Within r²SCAN, a tetragonal GaPd2SrSi(100) slab (P4/nmm) (8.6-Å-thick slab) is found to have a surface energy per unit area of 1.0 J m⁻².